First-principles data

1. PtBi (space group P63/mmc), lattice fixed to that of PtSb: DFT-PBEsol mean nearest-neighbour (NN) spacing 2.749 Å, average nearest-neighbor distance at the 6-coordinate Bi site 2.769 Å